DFT results

Formula	Symmetry	System	Theory	Remark	Result
MgTi2Pt2	P4/mbm	(100) surface, 3.8 Å film	PET-OMAD-S (machine-learned potential)	-	specific surface energy 1.95 J m-2
tetragonal ZrTiPd$_{2}$Cu$_{2}$In$_{2}$	P$\bar{4}$m2, tetragonal	niobium substituting for zirconium ($\mathrm{Nb_{Zr}}$), 1 in 4	r2SCAN	-	unit-cell edge length a 4.504 Å; c 6.425 Å; ⟨d$_{NN}$⟩ (dopant site, 14-fold coordination) 2.947 Å; relative variation of the volume per atom -0.792 %
orthorhombic Nb$_{13}$Rh$_{3}$	Amm2, orthorhombic	gold substituting for rhodium ($\mathrm{Au_{Rh}}$) (next to 12 Nb and 2 Rh), 1 in 6	HSE06	-	substitution energy E$_{sub}$ 1.02 eV
hexagonal Ca$_{5}$Ir$_{3}$O$_{12}$	P$\bar{6}$2m, hexagonal	lead substituting for calcium ($\mathrm{Pb_{Ca}}$) (6-fold site), 1 in 10	mBEEF	doubtful: it includes the strain energy of another functional's geometry	substitution energy E$_{sub}$ 4.24 eV